According to r²SCAN on HSE06 geometries, the Ga–F complex (Ga_Mg–F_O) in MgO (magnesium oxide) in No. 225 (charge +1, spin 1/2, about C4v symmetry, nucleus: O with 1 Ga at 1.94 Å and 5 Mg at 2.15 Å, 1.94 Å from the atom with the most spin) (remark: this charge is never the stable one) has a C_Q(¹⁷O) of -2.54 MHz and a spin density integrated over the atom's Voronoi cell of 0.020 electrons.

At the TASK level, an N vacancy near the interface of Si3N4 deposited on the polar faces of GaN (depth 6.0 Å in GaN, interface 2 = N-polar (000-1) GaN meeting Si3N4, 4 Ga nearest neighbours) (remark: one site in one model; the same calculation in HSE06 missed its lab check) shows an E_t − E_v (+1/0), GaN of 2.54 eV and an E_t − E_v (0/-1), GaN of 2.61 eV.

At the r²SCAN with half a core hole level, an O atom (neighbours In at 2.10 Å (which has 5 O), In at 2.18 Å (5 O), In at 2.33 Å (6 O)) in amorphous In-Zn oxide (In:Zn = 5:1) (defect-free, quenched sample 1, rearranged to a lower form, 1 eV broadening, energy scale calibrated to ZnO's measured peak) (remark: such values missed their lab check; a learned potential made the glass) shows an E_onset (O K-edge, σ = 0.25 Mb) of 530.67 eV, a normalized first moment of the O K-edge XAS spectrum over 528–548 eV of 537.87 eV, an oxygen K-edge absorption peak energy (1st of 3 peaks) of 532.7 eV, an energy of the 2nd of 3 peaks in the O K-edge XANES of 537.3 eV and an O K-edge absorption peak energy (3rd of 3 peaks) of 545.8 eV.

At the r²SCAN ΔSCF on r²SCAN+rVV10 geometries level, a C atom (bonded to 3 F, and to Ti of the surface) of intact adsorbed CF3 on clean (100) surface of TiN (coverage = 0.86/nm2) (remark: its lab check passed, but had no case like this) shows a C 1s core-level binding energy relative to E_F (calibrated against one experimental peak) of 289.63 eV.

According to r²SCAN ΔSCF, an In atom (with a share of the trapped electrons; neighbours O at 2.09, 2.17 and 2.23 Å; nearest metal Zn at 2.62 Å; 2.74 Å from the defect) at interstitial H (charge -1; as a hydroxyl; nearest metals Zn at 2.3 Å, Zn at 2.5 Å, Zn at 2.7 Å, In at 2.7 Å and In at 2.7 Å) in amorphous In-Zn oxide (In:Zn = 1:3) (remark: not checked against measurements; a learned potential made the glass; it may ionize in a larger cell; metals trap two of the electrons, and in HSE06 such forms are almost never as stable as charge +1; without the cell's charged background, about 0.2 eV higher per unit of positive charge) has an E_B(In 3d) − ⟨E_B(In 3d, defect-free film)⟩ of -0.54 eV.

According to r²SCAN ΔSCF on r²SCAN+rVV10 geometries, an N atom (bonded to C and N, and to Ta of the surface) of intact adsorbed benzotriazole on distorted, bare (100) slab of cubic TaN (coverage = 0.65/nm2) (remark: its lab check passed, but had no case like this; the thin slab distorts; the surface is metastable, as it has a lower form; the slab is probably too thin, so it may be 0.4 eV off) has a N 1s core-level binding energy relative to E_F (calibrated against one experimental peak) of 398.80 eV, a N 1s CLS relative to the substrate component of 0.37 eV, a N 1s initial-state shift vs. the substrate line of -0.33 eV and a N 1s XPS shift due to final-state effects, measured from the substrate's own peak of 0.70 eV.

According to HSE06 ΔSCF on r²SCAN+rVV10 geometries, a C atom (in C8H24GeO2SbSi2; bonded to 3 H and Si; one of 6 alike) of the adsorbed product of the step O-Ge(OMe)3* + Sb(SiMe3)3 → O-Ge(OMe)2(Sb(SiMe3)2)* + SiMe3(OMe) (earlier: Ge(OMe)4 binds at O-H and loses OMe as MeOH) on OH-terminated α-cristobalite SiO2(101) bearing 4.9 single Si–OH groups per square nanometer (coverage = 0.61/nm2) (remark: its lab check passed, but had no case like this; the product may have lower forms; less sure, as electrons probably drifted into a level that the hole pulls down) has an E_B(C 1s) (adsorbate-free surface E_vac = 0, calibrated to one experimental line) of 289.70 eV.

At the DFT-r2SCAN level, a Ga atom (bonded to 4 O; to 5 O without the defect; 2.12 Å from the defect) at an O vacancy (charge +2; the missing O was bonded to 1 Ga and 3 Zn; nearest metals Ga at 2.1 Å, Zn at 2.2 Å, Zn at 2.3 Å, Zn at 2.4 Å and Zn at 3.7 Å) in amorphous GaZnO_x (Ga/Zn = 1/1) (remark: such values missed their lab check; a learned potential made the glass) shows a C_Q (e²qQ/h) of ⁷¹Ga of 30.6 MHz and an asymmetry parameter of the nuclear quadrupole interaction of 0.04.

According to LAK on r²SCAN geometries, an O atom (bonded to 2 In and 2 Ga; 3.55 Å from the defect) at an O vacancy holding one H (charge +1; as H on metal; the missing O was bonded to 2 In, 1 Ga and 1 Zn; nearest metals Zn at 2.0 Å, In at 2.2 Å, In at 2.3 Å, Ga at 2.5 Å and In at 3.3 Å) in amorphous In-Ga-Zn oxide (In:Ga:Zn = 1:2:1) (remark: such values missed their lab check; a learned potential made the glass) has a C_Q(¹⁷O) of 1.90 MHz.

At the r²SCAN on r²SCAN+rVV10 geometries level, intact adsorbed Ti(OMe)4 on clean (111) surface of copper (coverage = 1.14/nm2) shows a work function Φ of the adsorbate/substrate system of 3.62 eV.

At the PBEsol ΔSCF on HSE06+D3(BJ) geometries level, a Hf atom (bonded to 5 O at 1.96 to 2.16 Å; 2.2 Å from the defect's centre; 2.1 Å into the amorphous HfO2 from the interface) at an O vacancy (charge +2; 4.2 Å into the amorphous HfO2 from the interface) in a stack of amorphous HfO2 on monolayer WSe2 (remark: atoms' shifts narrowly missed their lab check; one small model of the interface; atoms move off their sites; the frozen core made Hf's shifts 21% too large in test molecules) shows a ΔBE (Hf 4f, same atom, with defect minus without) of 0.57 eV, an initial-state component of the Hf 4f CLS vs. the same atom in the defect-free cell of 0.58 eV and a final-state term of ΔE_B(Hf 4f) relative to the same atom in the defect-free model of -0.01 eV.

According to r²SCAN on r²SCAN+rVV10 geometries, a Cl atom (bonded to Mo; one of 2 alike) of intact adsorbed MoOCl4 on clean (101) face of TiO2 in the anatase structure (coverage = 0.86/nm2) (remark: partly dissociated, with a bond stretched by over 18%; at best metastable, as a reacted form is lower; less sure, as electrons probably drifted into a level that the hole pulls down) has an atoms-in-molecules (AIM) charge on Cl with the core vacancy present and its charge counted of 0.12 e and an adsorbate Bader electron gain in the core-hole state (overstates charge transfer) of 0.33.

According to rev-vdW-DF2, an ordered monolayer of the carboxylic acid C11H5F17O2 (R-COOH → RCOO* + ½ H2, R = 1H,1H,2H,2H-perfluorodecyl) on bare Re(0001) (3.05 molecules per nm², 1 per cell) has a gauche defect count of the molecular tails of 0 per cell, an average number of bonds anchoring the adsorbate to the surface of 2 per molecule and an average O(molecule)–Re(surface) bond distance of 2.13 Å.

At the harmonic transition-state theory on optB88-vdW//rev-vdW-DF2 level, the reaction Ni(acac)2* → Ni(acac)* + acac* on Ni/Si-terminated NiSi(111) precovered with 2.6 N(CH3)2 per nm² (1.54 nm² cell, acac: acetylacetonate) (remark: the same calculation in rev-vdW-DF2 missed its lab check on clean surfaces' barriers; the layer rearranges into a higher form than its reference, and a lower one may exist; an adsorbed state may be short-lived; a lower path may have been missed; may be too fast, as any rise to the separated fragments isn't counted; DFT didn't follow the whole path) shows a log10 of the forward rate coefficient in s⁻¹ at 200 °C of 13.0, a log10 of the forward rate coefficient in s⁻¹ at 300 °C of 13.1 and a log10 of the forward rate coefficient in s⁻¹ at 400 °C of 13.1.

According to r²SCAN-D4//ωB97X-D3(BJ), the gas-phase ligand exchange Cu(hfac)(vtms) + BH3 → CuH(vtms) + BH2OC(CF3)(CHC(CF3)(O)) (hfac: hexafluoroacetylacetonate, vtms: vinyltrimethylsilane, SiC5H12) (remark: not checked against measurements) has a ΔH_TS (298 K, singlet, step 2 of 2, vs. separated reactants) of -48.3 kJ/mol.

At the r²SCAN-D4//ωB97X-D3(BJ) level, the gas-phase ion-pair formation e⁻ + NbF5·C4H8O → NbF5⁻ + C4H8O⁺ + e⁻ (thf: tetrahydrofuran) (remark: not checked against measurements) shows a thermochemical threshold at 0 K of 8.51 eV.

At the LAK on r²SCAN geometries level, 3C-SiC (F-43m) with In on 6.25% of the C sites (3.0×10²¹ cm⁻³) (periodic array of neutral dopants, at the undoped r2SCAN lattice, no spin-orbit coupling) (remark: not checked against measurements; the valence band edge is ill-defined) shows a calculated lowest majority-spin in-gap impurity band centre, E − E_VBM of 1.07 eV, a calculated E_IB,bottom − E_V for the lowest majority-spin impurity band in the gap of 0.86 eV, a calculated maximum energy of the lowest majority-spin defect band in the gap above the valence band edge of 1.54 eV, an occupancy of the lowest majority-spin impurity band in the band gap of 100 %, a localisation on the In atom of the lowest majority-spin in-gap impurity band of 32 % and a percentage of the lowest majority-spin in-gap impurity band on the neighbors of In of 27 %.

At the RPBE//r²SCAN+rVV10 level, the etch step (*Ge)2GeBr2 → the surface without it + GeBr2(g) (GeBr2 leaving; once the site has reacted with 1 HBr) on H-Ge(100) surface (2×1, 1 H on each dimer atom) (lateral cell size: 1.28 nm²) (remark: r2SCAN+rVV10 missed its lab check on barriers; a lower path may exist; no saddle was found) shows an activation energy E_a of 0.65 eV.

According to DFT-r2SCAN, Cu_Al substitutional defect at a 30° Shockley partial with As core in AlAs (aluminum arsenide) in No. 216 (Burgers vector 1/6⟨112⟩, line along ⟨110⟩, glide plane (111), core structure: glide set, with its core atoms paired along the line, one defect per 16.1 Å of line) has a nearest-neighbour distance of Cu in the bulk, charge state -1 of 2.40 Å, a Löwdin partial charge of Cu in the bulk for the -1 charge state of 0.82 e and a local magnetic moment of Cu in the bulk host, charge state -1 (Hirshfeld partitioning) of 0.30 Bohr magnetons.

According to BEEF-vdW on rescaled rev-vdW-DF2 geometries, outward diffusion of P at the Pt(111) surface (2.1 P atoms/nm², from its most stable site up to 2.15 Å deep to that on the surface) (remark: not checked against measurements; the highest saddle may be that of a move along the surface) has an effective barrier for the overall process, ZPE not included of 0.57 eV.

According to r²SCAN molecular dynamics, the recoil ejection of F from the surface of clean amorphous HfO2 after replacing O with 2 F at 0.8 nm⁻² (outward normal impulse on the fluorine atom, bound to the surface via 2 hafnium neighbors and recessed 0.57 Å from the highest atom, recoil energy 9.467 eV, one trajectory in a 1.19 nm² cell at 0 K) (remark: the fragment may still share charge with the slab where its flight was stopped; a learned potential made the glass) has an outward normal displacement of F at t = 5.58 fs of 0.54 Å, an outward normal displacement of F at t = 11.57 fs of 1.07 Å, an outward normal displacement of F at t = 17.05 fs of 1.52 Å, an outward normal displacement of F at t = 24.31 fs of 2.04 Å, an outward normal displacement of F at t = 32.37 fs of 2.56 Å and an outward normal displacement of F at t = 41.22 fs of 3.07 Å.

At the DFT-HSE06 level, a missing O atom near the interface of noncrystalline SiO2 with the β-Ga2O3(010) surface (0.9 Å into the β-Ga2O3 layer from interface 1, site with 3 gallium neighbours) (remark: one site in one model; this method missed its lab check; includes rebonding) shows a ΔQ (+2/0) of 15.7 amu^½ Å.

According to RPBE//r²SCAN+rVV10, the reaction CoI* + Cl* + HI(g) → CoI2* + HCl(g) at the added Co atom (originally bonded to 4 Cl) on (10-14) surface of CoCl2 with one extra CoCl2 unit (in-plane supercell area: 1.49 nm2) (remark: not checked against measurements; its electronic state is in doubt) has a reaction energy of the ligand's uptake of -0.17 eV.

At the ωB97M-V/SMD//B3LYP-D4 level, In–Sb bond cleavage in InCl2(H2O)-SbH2 (a cluster model of InSb) by HBr in aqueous solution (via initial addition of the incoming ligand to the metal, 1 M etchant as a preformed complex, 3 added explicit waters) (remark: this method missed its lab check; includes the metal's uptake of water; the metal may hold too few waters) shows an electronic energy of TS3 (In-Sb bond cleavage) relative to the separated reactants of -35.7 kJ/mol.

According to RPBE//rev-vdW-DF2, the reaction Co(CH3N(CH3)CH2CHN(CH3)CH3)Cl2* → CoCl2* + CH3N(CH3)CH2CHN(CH3)CH3* on Co(0001) has a reaction barrier measured from the adsorbed reactant of 0.07 eV.

At the PBEsol on HSE06 geometries level, Pt on Ga's site in zinc-blende GaAs in F-43m (charge -2, spin 1/2, about Cs symmetry, nucleus: Ga with 4 As at 2.42 to 2.47 Å, 3.89 Å from the atom with the most spin) shows a spin density integrated over the atom's Voronoi cell of 0.019 electrons.

According to ωB97M-V/C-PCM//B3LYP-D4, the aqueous cleavage of the Ti-N bond of Ti(OOH)(OH)2-NHTi(OH)3 (a cluster model of titanium nitride in peroxide) by HCl (via initial addition of the incoming ligand to the metal, 1 M etchant as a preformed complex, 3 added explicit waters) (remark: this method missed its lab check; the change with temperature is unreliable; rough, as its top isn't a saddle; the metal has fewer neighbors than in many solids, so may react far more easily than its film; the metal may hold too few waters; ωB97M-V's barriers on metals are below measured ones; forms with a further bridge, which can be much lower, were left out) has a lg(k/s⁻¹) per bond from Eyring theory at 80 °C and c(preassociated etchant) = 1 mol/L of 3.3.

At the RPBE//rev-vdW-DF2 level, the reaction Rh(EtCp)(cod)* → Rh(cyclo[CH2CH2CHCHCH2CHCHCH])(EtCp)* + H* on Rh(111) precovered with 1.3 (EtCp) per nm² (1.57 nm² cell, cod: 1,5-cyclooctadiene) (remark: any barrier to entering the layer is left out) shows an E_TS relative to the gas-phase reactant of 1.72 eV.

At the r²SCAN+rVV10 level, a free-standing slab model of the anatase (I41/amd) TiO2 (101) surface containing 6 cation layers (2×1 supercell, non-passivated, 1 Ca_Ti and 1 V_O in each 39 Å² cell, dopants placed in the interior (middle) layers) (remark: not checked against measurements; the k-mesh can miss a band edge) shows an ionization energy of the surface with the higher vacuum level of 7.72 eV, an IP (surface with the lower vacuum level) of 7.64 eV, an electron affinity of the surface with the higher vacuum level of 4.96 eV, an electron affinity χ at the face with the lower vacuum level of 4.89 eV and a calculated energy band gap (counting any surface states) of 2.8 eV.

At the DFT-r2SCAN level, a vacancy of Sb in zinc-blende GaSb in F-43m (net spin 1 μB at charge 0 and 0 μB at charge -1) (remark: one charge is never the lowest (negative U); the same atoms are lower as another defect) shows a ΔQ (0/-1) of 17.00 amu^½ Å and a largest single-atom relaxation between charge states 0 and -1 of 1.07 Å.

According to DFT-r2SCAN, an In atom (with a share of the trapped electrons; neighbours O at 2.25, 2.26, 2.34, 2.34 and 2.43 Å; nearest metal Zn at 2.97 Å; 2.41 Å from the defect) at interstitial H (charge -1; as a hydroxyl; nearest metals Zn at 2.4 Å, In at 2.4 Å, Zn at 2.4 Å, In at 2.5 Å and Zn at 2.9 Å) in amorphous In-Ga-Zn-O (In:Ga:Zn = 5:1:6) (remark: not checked against measurements; a learned potential made the glass; the structure isn't a minimum in HSE06; it may ionize in a larger cell; metals trap two of the electrons, and in HSE06 such forms are almost never as stable as charge +1; without the cell's charged background, about 0.2 eV higher per unit of positive charge; with the core hole its sign may differ) has an In 1s XPS binding energy shift (initial-state approximation) referenced to the mean of all In sites in the defect-free film of 0.43 eV and an In 1s BE shift (initial state only, same atom, defective minus pristine) of 0.12 eV.

At the DFT-HSE06 level, O at an interstitial site near the interface between (11-20)-oriented 4H-SiC and its SiO2 overlayer (within amorphous SiO2, 0.0 Å off interface 1, attached to 3 Si in charge state q = +2, to 2 Si in charge state q = -2) (remark: one site in one model; a metastable level; the defect moves or rebonds away from this site; this method missed its lab check) shows a defect level (-1/-2) above E_V of 4H-SiC of 1.93 eV, a -1/-2 transition level below the CBM of 4H-SiC of 1.21 eV, a trap energy E_T − E_V for the -1/-2 transition, with respect to the a-SiO2 valence band of 4.34 eV and a (-1/-2) charge transition level below the CBM of amorphous SiO2 of 3.13 eV.